At the HSE06 (partly with r2SCAN force constants) + T-matrix and Boltzmann transport level, interstitial Al in β-Si3N4 (space group P63/m) (charge +3, no free-carrier scattering, 1e20 defects/cm³, averaged over directions) (remark: the same calculation in r2SCAN missed its lab check on dopants that give free carriers; the defect's scattering is probably a little low; this method makes the pure crystal's conductivity far too high) shows an added lattice thermal resistivity Δ(1/κ<sub>L</sub>) at 300 K of 3.9 m K/kW.